Relaxed structures from a DFT study of interstitial O near the interface of amorphous Al2O3 on amorphous InGaZn4O7

They can include metastable forms and reference structures, such as a clean host or a free molecule. Learned potentials proposed many of the starting structures, and made any amorphous part.

A periodic cell (Al52Ga11In11O156Zn44), relaxed in r2SCAN:
274
Lattice="11 0 0 0 11 0 0 0 25.5228" pbc="T T T"
Al 3.628 1.345 0.036
Zn 3.571 4.399 0.041
Zn 0.546 1.312 0.159
O 5.546 3.927 0.167
O 8.537 7.693 0.181
Al 10.676 4.573 0.342
Zn 2.234 6.97 0.396
Zn 5.09 8.621 0.395
Ga 6.653 0.484 0.514
Zn 10.507 7.895 0.462
In 7.495 5.763 0.609
O 6.998 9.708 0.587
O 3.213 8.834 0.796
Zn 8.62 2.325 1.402
O 3.005 5.595 1.441
O 6.023 7.157 1.44
O 3.983 1.869 1.688
O 10.422 1.558 1.784
O 6.89 1.385 2.11
O 7.757 4.024 2.056
O 10.85 4.469 2.131
O 0.881 7.594 2.08
In 7.755 8.417 2.125
In 5.695 3.193 2.289
Zn 4.464 6.495 2.412
Zn 1.356 5.696 2.584
O 8.813 6.675 2.711
Zn 2.361 8.875 2.652
Zn 10.759 10.906 2.762
O 9.544 9.415 2.858
Ga 3.073 0.946 3.038
O 1.7 10.678 3.009
Zn 0.364 2.749 3.101
O 4.907 4.87 3.363
Zn 10.463 7.705 3.539
In 8.976 4.814 3.638
O 3.804 7.886 3.639
O 6.946 9.566 3.638
Zn 6.352 0.591 3.814
O 2.186 2.441 3.754
O 4.44 10.962 3.77
O 5.47 2.47 4.419
O 1.974 5.435 4.427
Zn 5.23 8.993 4.423
Ga 8.683 10.031 4.526
O 10.185 3.278 4.63
In 3.445 3.822 4.712
O 10.325 0.151 4.759
O 0.947 8.368 4.805
Zn 5.781 5.765 4.874
Zn 2.597 7.258 5.104
O 10.033 6.196 5.179
Zn 1.066 10.332 5.209
O 7.719 0.439 5.317
O 7.603 4.983 5.283
Zn 4.413 0.62 5.639
O 9.003 8.576 5.592
In 0.407 4.67 5.683
O 6.45 7.355 5.657
Zn 9.491 1.582 5.883
Ga 8.232 6.83 5.931
O 2.553 0.279 6.083
O 4.714 4.643 6.116
In 6.516 3.238 6.191
O 5.109 9.798 6.184
O 1.958 3.545 6.568
In 10.776 8.018 6.592
O 3.41 7.79 6.78
Zn 6.712 10.778 6.873
Zn 1.653 1.632 7.032
O 5.522 1.449 7.06
O 8.269 2.464 7.154
O 1.096 6.421 7.249
Zn 5.48 8.149 7.246
Zn 2.995 9.674 7.287
O 0.874 9.577 7.352
O 10.795 1.514 7.517
O 9.012 7.104 7.729
O 0.373 5.252 7.842
Zn 4.653 5.01 8.003
O 6.231 3.961 8.278
Zn 2.759 6.931 8.329
O 6.779 9.549 8.378
Ga 1.874 3.879 8.481
Zn 4.314 1.205 8.562
Zn 9.808 2.818 8.606
O 5.515 6.711 8.597
Zn 0.111 10.862 8.562
O 2.688 2.167 8.775
Zn 7.055 2.259 8.754
O 3.914 10.311 8.908
O 3.075 5.114 9.141
Zn 9.961 5.876 9.084
Zn 7.118 5.461 9.152
In 8.369 8.556 9.255
O 8.799 4.423 9.361
O 0.556 3.452 9.715
O 9.598 10.179 9.654
O 2.437 7.774 9.95
O 5.748 1.362 9.959
Zn 5.725 10.241 10.037
O 8.587 2.019 10.081
O 1.19 0.021 10.191
O 10.443 7.212 10.334
O 7.537 7.024 10.418
Zn 5.49 7.346 10.416
In 2.871 9.706 10.685
Ga 8.622 0.357 10.824
In 2.049 1.842 10.842
Ga 8.443 3.632 11.146
Ga 1.11 7.299 11.094
Zn 3.457 5.132 11.213
O 7.302 10.193 11.22
O 6.612 3.942 11.298
O 4.79 8.918 11.284
Ga 5.399 2.499 11.355
Zn 10.869 10.07 11.396
O 3.711 3.224 11.501
Zn 0.419 4.372 11.458
O 3.398 0.427 11.8
O 9.604 4.936 11.846
Zn 8.961 6.963 11.807
O 4.93 6.171 11.942
O 1.695 5.783 12.059
O 1.203 8.865 12.059
O 9.805 0.437 12.214
O 0.766 2.654 12.313
O 9.38 8.652 12.694
Zn 6.446 5.309 12.767
O 8.424 2.605 12.864
Zn 4.715 7.869 12.993
Zn 7.723 9.584 13.02
O 5.627 1.625 13.082
Ga 10.178 2.008 13.195
Al 4.092 0.551 13.385
O 7.977 6.24 13.602
Zn 0.005 8.603 13.691
Zn 9.648 5.298 13.81
O 2.989 7.537 13.875
Zn 4.294 3.278 14.037
Al 1.993 6.07 14.031
Ga 7.083 2.407 14.106
O 6.332 8.336 14.099
Zn 1.607 2.609 14.174
O 2.704 4.421 14.23
O 0.201 6.669 14.225
O 6.169 4.069 14.315
O 4.213 9.987 14.3
O 3.246 1.648 14.38
O 10.412 3.709 14.413
O 0.155 1.256 14.508
O 7.187 10.662 14.579
O 1.223 9.629 14.849
Al 2.845 8.929 14.935
Al 7.553 7.318 14.972
Al 5.769 9.774 15.242
Al 0.338 10.976 15.599
O 7.779 1.889 15.755
O 9.038 7.786 15.854
Al 8.109 0.179 15.968
O 4.321 5.695 15.995
O 1.804 6.012 15.984
O 9.68 10.389 15.961
Al 10.724 3.743 16.113
Al 2.941 4.431 16.136
Al 5.872 4.773 16.051
Al 0.162 6.707 16.055
O 4.585 3.261 16.153
O 6.781 6.376 16.216
O 1.466 3.24 16.252
O 5.308 0.154 16.544
O 10.101 5.399 16.6
O 3.177 8.426 16.583
O 6.383 8.91 16.683
O 7.381 4.153 16.978
Al 9.703 8.941 16.982
O 0.869 0.508 17.11
Al 4.809 1.783 17.08
O 0.316 8.189 17.074
O 9.824 2.842 17.261
Al 3.489 6.487 17.396
Al 1.589 1.985 17.535
Al 7.931 2.518 17.528
Al 8.541 5.356 17.544
O 7.72 0.037 17.722
Al 6.404 7.454 17.778
Al 1.913 8.655 17.826
O 3.264 1.527 17.928
O 3.043 4.721 17.922
Al 6.068 10.249 17.971
O 6.137 2.325 18.191
O 5.007 6.548 18.422
O 7.766 6.596 18.556
O 2.406 7.195 18.621
O 9.45 9.427 18.674
O 1.072 2.933 18.929
O 2.219 10.027 18.85
O 8.748 1.905 19.122
Al 10.171 3.064 19.115
O 9.159 4.575 19.102
O 5.959 8.816 19.059
Al 8.922 0.142 19.245
O 5.077 0.127 19.328
Al 3.318 0.346 19.252
Al 2.488 4.176 19.478
Al 5.723 3.085 19.71
O 6.436 4.681 20.047
O 3.922 3.091 20.093
O 1.118 5.288 20.073
Al 5.175 5.923 20.065
O 0.714 8.405 20.148
Al 9.988 8.506 20.068
Al 8.165 5.623 20.15
O 10.665 0.246 20.265
Al 2.008 6.957 20.331
Al 1.176 10.137 20.425
O 9.314 6.997 20.464
O 3.555 5.57 20.629
Al 5.023 8.639 20.557
O 7.744 10.787 20.563
O 2.437 0.423 20.797
Al 6.094 0.333 20.864
O 10.514 3.019 20.955
O 3.295 8.332 20.977
O 5.889 2.058 21.142
O 5.845 7.152 21.172
Al 0.557 4.353 21.427
Al 10.736 1.416 21.678
O 9.52 9.182 21.657
O 5.291 9.969 21.664
Al 4.237 2.616 21.837
O 2.176 3.749 22.043
O 8.365 5.537 22.022
O 1.821 6.637 22.142
Al 9.023 7.286 22.193
Al 8.392 10.463 22.239
O 0.947 10.057 22.367
O 9.229 1.105 22.533
Al 3.273 5.329 22.501
Al 2.344 0.306 22.592
O 3.954 1.137 22.778
O 4.699 4.07 22.799
Al 2.963 8.062 22.752
O 6.829 0.308 22.998
O 1.059 1.604 22.95
O 10.779 4.807 22.967
O 7.623 7.934 22.997
O 4.202 6.82 23.148
Al 5.962 7.216 23.062
Al 8.953 4.564 23.331
O 10.428 7.483 23.283
O 7.544 3.364 23.382
Al 10.61 9.299 23.385
Al 5.066 10.548 23.393
Al 7.89 1.646 23.549
O 3.256 9.832 23.493
Al 0.816 6.351 23.668
Al 1.65 3.26 23.778
O 8.954 9.925 23.914
Al 6.028 4.202 23.97
O 2.275 5.084 24.087
O 5.748 8.847 24.103
O 6.524 5.867 24.165
O 1.938 7.854 24.239
Al 7.691 8.859 24.565
O 3.039 2.741 24.757
Al 2.124 9.558 25.024
O 5.056 0.402 25.087
O 0.4 3.159 25.105
O 9.062 4.709 25.12
O 0.295 9.53 25.098
O 8.013 1.471 25.274
O 0.332 6.14 25.43
O 2.183 0.318 25.491

A periodic cell (Al52Ga11In11O156Zn44), relaxed in r2SCAN:
274
Lattice="11 0 0 0 11 0 0 0 25.5228" pbc="T T T"
Al 3.629 1.353 0.04
Zn 3.578 4.399 0.043
Zn 0.556 1.323 0.195
O 5.544 3.906 0.169
O 8.565 7.75 0.151
Al 10.681 4.573 0.348
Zn 2.23 6.979 0.393
Zn 10.51 7.904 0.422
Zn 5.077 8.633 0.362
Ga 6.646 0.491 0.51
O 7.007 9.724 0.569
In 7.546 5.802 0.669
O 3.206 8.856 0.782
Zn 8.638 2.276 1.432
O 2.995 5.598 1.427
O 5.986 7.206 1.394
O 3.98 1.869 1.696
O 10.44 1.533 1.831
O 6.881 1.338 2.125
O 7.799 3.929 2.098
O 10.87 4.46 2.136
O 0.907 7.597 2.055
In 7.745 8.444 2.105
In 5.739 3.178 2.265
Zn 4.462 6.514 2.363
O 8.561 6.551 2.516
Zn 1.372 5.683 2.597
Zn 2.381 8.898 2.634
Zn 10.741 10.872 2.791
O 9.568 9.331 2.929
Ga 3.067 0.95 3.039
O 1.693 10.683 3.025
Zn 0.343 2.756 3.164
O 4.897 4.856 3.289
Zn 10.578 7.713 3.522
In 9.008 4.836 3.628
O 3.817 7.913 3.599
O 6.979 9.586 3.652
O 4.429 0.003 3.826
O 2.183 2.429 3.789
Zn 6.351 0.613 3.866
O 5.526 2.517 4.413
O 2.069 5.445 4.423
Zn 5.249 8.997 4.439
Ga 8.672 9.986 4.593
O 10.221 3.315 4.723
In 3.482 3.811 4.657
O 10.291 0.13 4.788
Zn 5.726 5.768 4.773
O 10.204 6.237 4.801
O 1.027 8.41 4.819
Zn 2.677 7.28 5.077
Zn 1.052 10.345 5.226
O 7.607 5.143 5.27
O 7.708 0.409 5.382
O 6.213 7.437 5.515
Zn 4.331 0.592 5.696
In 0.469 4.798 5.705
O 8.983 8.516 5.687
Ga 7.982 6.945 5.846
Zn 9.454 1.595 5.888
O 4.695 4.674 6.089
O 2.477 0.291 6.173
In 6.472 3.296 6.199
O 5.067 9.819 6.211
In 10.878 7.889 6.545
O 1.905 3.545 6.641
O 3.297 7.778 6.832
Zn 6.652 10.826 6.922
Zn 1.519 1.652 7.043
O 5.428 1.507 7.078
O 8.204 2.503 7.128
Zn 5.332 8.2 7.272
O 0.81 6.105 7.373
O 0.79 9.529 7.396
Zn 2.85 9.645 7.374
O 9.422 6.578 7.509
O 10.7 1.502 7.596
O 8.044 7.067 7.816
Zn 4.681 5.14 7.967
O 6.233 4.044 8.262
Zn 2.455 6.819 8.25
Zn 9.678 2.896 8.526
Ga 1.989 3.868 8.495
O 6.675 9.668 8.456
Zn 4.227 1.214 8.57
O 5.48 6.804 8.597
Zn 0.057 10.829 8.606
Zn 6.968 2.323 8.769
O 2.566 2.145 8.907
O 3.811 10.337 8.937
Zn 7.213 5.586 9.03
Zn 10.356 5.674 9.035
O 3.145 5.11 9.163
O 0.421 3.996 9.431
O 8.793 4.484 9.389
In 8.138 8.663 9.502
O 9.55 10.163 9.69
O 2.384 7.726 9.894
O 5.682 1.384 9.97
O 8.53 2.041 10.063
Zn 5.615 10.292 10.097
O 10.441 7.121 10.314
O 1.145 10.986 10.254
Zn 5.4 7.285 10.434
O 7.455 7.022 10.559
In 2.817 9.629 10.699
Ga 8.587 0.392 10.82
In 2.135 1.715 10.972
Ga 8.421 3.676 11.118
Ga 1.089 7.269 11.087
Zn 3.454 5.105 11.23
O 7.29 10.166 11.209
O 6.595 3.93 11.345
O 4.749 8.89 11.289
Ga 5.405 2.5 11.398
Zn 0.42 4.398 11.408
Zn 10.793 10.008 11.426
O 3.703 3.193 11.562
O 3.461 0.33 11.826
Zn 9.005 6.901 11.782
O 9.615 4.912 11.879
O 4.899 6.147 11.991
O 1.702 5.77 12.069
O 1.193 8.829 12.059
O 9.744 0.42 12.226
O 0.717 2.656 12.175
O 9.405 8.638 12.648
Zn 6.465 5.332 12.769
O 8.434 2.63 12.868
Zn 4.723 7.861 13.013
Zn 7.753 9.567 13.027
O 5.649 1.599 13.107
Ga 10.172 1.998 13.158
Al 4.119 0.534 13.419
O 8.001 6.224 13.632
Zn 0.012 8.58 13.701
Zn 9.658 5.267 13.831
O 2.994 7.534 13.887
Zn 4.297 3.282 14.038
Al 1.996 6.069 14.032
Ga 7.097 2.424 14.108
O 6.347 8.326 14.104
Zn 1.581 2.665 14.155
O 2.702 4.421 14.233
O 0.207 6.661 14.231
O 3.215 1.665 14.316
O 6.168 4.073 14.319
O 4.226 9.98 14.334
O 0.217 1.226 14.407
O 10.492 3.692 14.405
O 7.209 10.643 14.581
O 1.234 9.616 14.848
Al 7.568 7.312 14.983
Al 2.854 8.919 14.953
Al 5.79 9.766 15.252
Al 0.363 10.99 15.562
O 7.796 1.892 15.75
O 9.051 7.809 15.847
O 9.706 10.41 15.943
Al 8.127 0.184 15.962
O 4.332 5.694 16
O 1.809 6.007 15.99
O 4.584 3.252 16.148
Al 10.747 3.755 16.122
Al 2.951 4.431 16.145
Al 5.882 4.773 16.051
Al 0.172 6.709 16.06
O 6.801 6.374 16.232
O 1.482 3.245 16.259
O 5.329 0.161 16.544
O 10.095 5.404 16.584
O 3.187 8.415 16.597
O 6.392 8.909 16.694
O 7.39 4.15 16.971
Al 9.726 8.962 16.972
O 0.886 0.527 17.072
Al 4.826 1.784 17.091
O 0.327 8.189 17.076
O 9.838 2.845 17.253
Al 3.503 6.489 17.405
Al 1.605 1.989 17.537
Al 7.947 2.521 17.526
Al 8.536 5.365 17.539
O 7.738 0.039 17.715
Al 6.414 7.46 17.794
Al 1.92 8.651 17.839
O 3.278 1.529 17.93
O 3.058 4.722 17.929
Al 6.085 10.255 17.977
O 6.152 2.333 18.193
O 5.018 6.552 18.43
O 7.777 6.603 18.565
O 2.417 7.192 18.628
O 9.468 9.436 18.666
O 2.222 10.039 18.841
O 1.083 2.936 18.928
O 8.762 1.912 19.115
Al 10.184 3.071 19.113
O 9.167 4.579 19.091
O 5.97 8.823 19.067
Al 8.939 0.149 19.243
O 5.092 0.139 19.323
Al 3.332 0.347 19.253
Al 2.501 4.182 19.488
Al 5.736 3.093 19.712
O 6.45 4.688 20.047
O 3.936 3.099 20.098
O 1.127 5.294 20.072
Al 5.186 5.927 20.075
O 0.727 8.414 20.137
Al 9.999 8.506 20.059
Al 8.18 5.625 20.153
O 10.674 0.261 20.256
Al 2.019 6.959 20.337
Al 1.181 10.148 20.422
O 9.337 6.994 20.463
O 3.565 5.574 20.635
Al 5.034 8.642 20.566
O 7.751 10.797 20.552
O 2.446 0.428 20.791
Al 6.105 0.345 20.866
O 10.523 3.032 20.949
O 3.305 8.335 20.978
O 5.905 2.07 21.143
O 5.853 7.155 21.18
Al 0.563 4.363 21.43
O 9.526 9.191 21.641
Al 10.743 1.43 21.673
O 5.292 9.984 21.656
Al 4.256 2.63 21.844
O 2.184 3.758 22.043
O 8.371 5.546 22.024
O 1.829 6.641 22.143
Al 9.031 7.295 22.189
Al 8.402 10.479 22.225
O 0.95 10.071 22.355
O 9.232 1.124 22.521
Al 3.283 5.333 22.51
Al 2.35 0.319 22.584
O 3.962 1.147 22.771
O 4.715 4.082 22.81
Al 2.972 8.068 22.755
O 1.067 1.615 22.939
O 6.835 0.322 22.988
O 10.782 4.815 22.969
O 7.63 7.948 22.989
Al 5.975 7.219 23.075
O 4.211 6.826 23.157
Al 8.951 4.581 23.346
O 10.438 7.495 23.276
O 7.553 3.373 23.391
Al 10.616 9.313 23.372
Al 5.069 10.562 23.385
O 3.255 9.845 23.487
Al 7.901 1.655 23.553
Al 0.82 6.355 23.666
Al 1.65 3.264 23.779
O 8.964 9.948 23.892
Al 6.045 4.218 23.991
O 2.277 5.087 24.088
O 5.753 8.868 24.084
O 6.545 5.88 24.191
O 1.939 7.863 24.235
Al 7.702 8.885 24.549
O 3.038 2.744 24.756
Al 2.122 9.572 25.015
O 5.053 0.413 25.08
O 0.399 3.154 25.108
O 9.067 4.721 25.131
O 0.298 9.548 25.084
O 8.018 1.471 25.28
O 0.333 6.141 25.427
O 2.183 0.327 25.499

A periodic cell (Al52Ga11In11O156Zn44, charge +1, net moment 1 μB), relaxed in r2SCAN:
274
Lattice="11 0 0 0 11 0 0 0 25.5228" pbc="T T T"
O 2.166 0.307 0.013
Al 3.607 1.339 0.048
Zn 3.551 4.379 0.046
Zn 0.543 1.324 0.181
O 5.497 3.882 0.168
O 8.548 7.747 0.181
Al 10.666 4.58 0.34
Zn 2.262 6.931 0.323
Zn 10.509 7.904 0.438
Zn 5.067 8.627 0.367
Ga 6.635 0.496 0.495
O 6.989 9.726 0.575
In 7.533 5.82 0.66
O 3.185 8.817 0.782
Zn 8.615 2.299 1.392
O 2.962 5.59 1.439
O 5.98 7.202 1.438
O 3.95 1.852 1.709
O 10.42 1.555 1.828
O 7.745 3.972 2.028
O 6.871 1.363 2.106
O 10.823 4.472 2.142
O 0.829 7.602 2.105
In 7.729 8.468 2.115
In 5.687 3.176 2.262
Zn 4.433 6.501 2.374
Zn 1.331 5.716 2.581
O 8.612 6.615 2.62
Zn 2.338 8.868 2.609
Zn 10.729 10.894 2.779
O 9.537 9.38 2.936
Ga 3.048 0.931 3.05
O 1.673 10.657 3.06
Zn 0.328 2.761 3.166
O 4.8 4.823 3.304
In 8.972 4.776 3.574
Zn 10.473 7.697 3.552
O 3.768 7.892 3.619
O 6.953 9.627 3.657
Zn 6.334 0.607 3.826
O 2.15 2.408 3.805
O 4.411 10.96 3.817
O 5.495 2.454 4.401
Zn 5.233 8.971 4.411
O 1.933 5.471 4.453
Ga 8.671 10.03 4.585
O 10.203 3.342 4.72
In 3.372 3.842 4.678
O 10.302 0.164 4.8
Zn 5.666 5.744 4.775
O 0.936 8.38 4.872
O 9.951 6.27 4.985
O 7.5 4.998 5.125
Zn 2.609 7.302 5.1
Zn 1.076 10.343 5.191
O 7.708 0.444 5.391
O 6.274 7.402 5.449
Ga 8.084 6.866 5.608
Zn 4.367 0.612 5.665
O 8.929 8.578 5.686
In 0.357 4.842 5.762
Zn 9.458 1.586 5.917
O 2.509 0.305 6.141
In 6.477 3.269 6.137
O 4.655 4.627 6.09
O 5.054 9.779 6.204
O 1.841 3.599 6.649
In 10.771 8.015 6.63
O 3.324 7.737 6.857
Zn 6.655 10.782 6.906
Zn 1.538 1.669 6.987
O 5.461 1.477 7.074
O 8.226 2.526 7.134
Zn 5.413 8.152 7.237
O 0.621 6.182 7.43
O 0.861 9.571 7.429
Zn 2.91 9.65 7.351
O 8.273 6.544 7.459
O 10.723 1.534 7.579
Zn 4.666 5.098 7.961
O 9.259 7.406 8.122
O 6.261 4.036 8.225
Zn 2.365 6.832 8.254
O 6.68 9.554 8.405
Zn 9.74 2.94 8.546
Ga 1.979 3.853 8.513
Zn 4.246 1.228 8.571
O 5.565 6.738 8.554
Zn 0.121 10.884 8.623
Zn 7.009 2.318 8.743
O 2.574 2.138 8.884
Zn 7.243 5.596 8.946
O 3.864 10.341 8.921
O 3.126 5.131 9.13
Zn 10.351 5.787 9.056
O 0.409 4.018 9.432
O 8.827 4.551 9.367
In 8.222 8.726 9.526
O 9.601 10.252 9.696
O 5.731 1.39 9.94
O 2.436 7.726 9.909
O 8.57 2.089 10.05
Zn 5.652 10.285 10.068
O 1.194 0.007 10.268
Zn 5.458 7.278 10.401
O 7.506 7.024 10.473
O 10.545 7.089 10.46
In 2.86 9.644 10.685
Ga 8.635 0.449 10.836
In 2.171 1.732 10.99
Ga 8.433 3.695 11.12
Zn 3.492 5.107 11.228
Ga 1.192 7.282 11.17
O 7.33 10.198 11.171
O 6.608 3.941 11.319
O 4.802 8.88 11.252
Ga 5.437 2.492 11.386
Zn 0.439 4.427 11.412
Zn 10.839 10.035 11.446
O 3.736 3.197 11.5
O 3.536 0.341 11.789
Zn 9.019 6.911 11.779
O 9.624 4.901 11.88
O 4.942 6.162 11.957
O 1.768 5.751 12.097
O 1.259 8.876 12.086
O 9.782 0.446 12.24
O 0.745 2.68 12.176
O 9.422 8.674 12.623
Zn 6.482 5.324 12.769
O 8.44 2.623 12.854
Zn 4.748 7.867 13
Zn 7.77 9.593 13.022
O 5.678 1.604 13.092
Ga 10.195 2.033 13.174
Al 4.156 0.529 13.401
O 8.021 6.245 13.604
Zn 0.016 8.589 13.704
Zn 9.675 5.282 13.831
O 3.024 7.529 13.881
Al 2.03 6.059 14.049
Ga 7.118 2.424 14.11
Zn 4.327 3.271 14.068
O 6.37 8.338 14.086
Zn 1.608 2.662 14.162
O 2.73 4.407 14.242
O 0.227 6.666 14.214
O 3.238 1.658 14.283
O 6.188 4.076 14.317
O 4.244 9.975 14.315
O 0.242 1.236 14.411
O 10.485 3.694 14.404
O 7.216 10.657 14.573
O 1.245 9.617 14.849
Al 2.868 8.919 14.944
Al 7.582 7.32 14.973
Al 5.802 9.769 15.249
Al 0.373 10.992 15.562
O 7.807 1.895 15.751
O 9.073 7.811 15.824
O 9.712 10.41 15.935
Al 8.135 0.186 15.963
O 4.34 5.687 16.004
O 1.816 6.002 15.981
O 4.597 3.243 16.15
Al 10.755 3.753 16.122
Al 5.896 4.777 16.055
Al 0.179 6.713 16.05
Al 2.963 4.423 16.153
O 6.807 6.378 16.214
O 1.49 3.24 16.258
O 5.334 0.156 16.54
O 10.104 5.404 16.574
O 3.198 8.414 16.589
O 6.41 8.907 16.686
O 7.396 4.152 16.973
Al 9.734 8.962 16.967
O 0.886 0.526 17.077
Al 4.833 1.777 17.099
O 0.336 8.189 17.069
O 9.843 2.849 17.254
Al 3.512 6.486 17.408
Al 1.608 1.986 17.541
Al 7.951 2.522 17.53
Al 8.553 5.358 17.542
O 7.741 0.039 17.712
Al 6.421 7.457 17.788
Al 1.929 8.651 17.828
O 3.281 1.526 17.929
O 3.063 4.72 17.932
Al 6.09 10.251 17.974
O 6.158 2.331 18.197
O 5.027 6.547 18.428
O 7.785 6.6 18.555
O 2.42 7.192 18.623
O 9.467 9.43 18.662
O 2.22 10.034 18.839
O 1.086 2.933 18.931
O 8.766 1.908 19.114
Al 10.188 3.067 19.114
O 9.171 4.576 19.095
O 5.968 8.818 19.062
Al 8.938 0.145 19.242
O 5.09 0.135 19.318
Al 3.328 0.342 19.252
Al 2.5 4.179 19.49
Al 5.736 3.091 19.715
O 6.449 4.686 20.048
O 3.934 3.095 20.102
O 1.122 5.291 20.066
Al 5.183 5.923 20.076
O 0.719 8.407 20.14
Al 9.991 8.5 20.058
Al 8.175 5.62 20.15
O 10.667 0.252 20.258
Al 2.009 6.957 20.33
Al 1.175 10.141 20.417
O 9.329 6.988 20.466
O 3.56 5.57 20.635
Al 5.028 8.639 20.561
O 7.746 10.794 20.55
O 2.439 0.422 20.79
Al 6.099 0.339 20.86
O 10.52 3.028 20.951
O 3.297 8.333 20.974
O 5.904 2.065 21.146
O 5.843 7.154 21.184
Al 0.554 4.366 21.425
O 9.511 9.182 21.643
Al 10.734 1.425 21.672
O 5.283 9.98 21.655
Al 4.256 2.623 21.844
O 2.168 3.762 22.05
O 8.354 5.544 22.025
O 1.817 6.634 22.139
Al 9.014 7.293 22.189
Al 8.393 10.476 22.225
O 0.941 10.063 22.358
O 9.221 1.121 22.518
Al 3.271 5.331 22.508
Al 2.341 0.314 22.58
Al 2.958 8.069 22.744
O 3.953 1.143 22.774
O 4.699 4.077 22.815
O 1.055 1.607 22.946
O 6.823 0.316 22.991
O 10.771 4.814 22.97
O 7.618 7.931 23.007
Al 5.958 7.215 23.079
O 4.194 6.827 23.161
Al 8.938 4.58 23.342
O 10.417 7.49 23.283
O 7.537 3.377 23.4
Al 10.603 9.307 23.373
Al 5.056 10.561 23.383
Al 7.885 1.657 23.539
O 3.244 9.845 23.494
Al 0.797 6.354 23.655
Al 1.63 3.259 23.775
O 8.951 9.941 23.896
Al 6.023 4.212 24
O 2.269 5.09 24.098
O 5.741 8.864 24.093
O 6.513 5.878 24.214
O 1.917 7.867 24.22
Al 7.689 8.881 24.553
O 3 2.725 24.767
Al 2.105 9.563 25.015
O 5.035 0.407 25.085
O 0.377 3.157 25.109
O 9.057 4.742 25.127
O 0.282 9.541 25.091
O 8.012 1.464 25.265
O 0.334 6.146 25.434
